| Compound | System | Method | Remark | Quadrupole coupling C_Q of ¹⁷O [MHz] | Field-gradient asymmetry η |
|---|---|---|---|---|---|
| non-crystalline InGaZnO4 formed by cooling at 270 kelvin per picosecond | O atom (bonded to 1 In, 2 Ga and 1 Zn; 2.53 Å from the defect) at an O vacancy with one H 4.0 Å away (charge +1; as H on metal; the missing O was bonded to 1 In and 2 Zn; the metals nearest to the vacant site are Zn at 1.8 Å, In at 2.2 Å, Zn at 2.3 Å, In at 2.8 Å and Ga at 3.1 Å) | r²SCAN | such values missed their lab check; a learned potential made the glass; includes a lasting rearrangement of the glass | 1.76 | 0.09 |